Calculated properties

[Ru(NH3)(OH)(H2O)4]+ in aqueous media, singlet state, octahedral geometry
functional: ωB97M-V/SMD//B3LYP-D4 with no outer waters
Wiberg bond order of the Ru–NH3 bond: 0.43
Ru-OH bond order (Wiberg): 0.45
minimum ruthenium–water Wiberg bond index: 0.22
largest Ru–water Wiberg bond order: 0.28